{"formula": "rhombohedral I6K2LaRb", "sg": "R3", "case": "neutral La antisite on the K site (La_{K}) (site 1 of 2), 30-atom simulation cell, with respect to the elemental phases", "xc": "HSE", "remark": "doubtful: it includes the strain energy of another functional's geometry", "E_form [eV]": 1.77}
{"formula": "SrGa2S2Se2", "sg": "Cccm", "case": "neutral S-on-Se antisite, 42-atom cell, from the pure elements", "xc": "GGA-PBEsol", "E_form [eV]": -0.27}